Within r2SCAN, a crystalline Zr3ScN4 gate electrode on a-ZrO2, with 2 O/nm² at the interface (remark: a learned potential made the glass; this method failed its lab check) is found to have an effective work function (EWF) of 3.622 eV.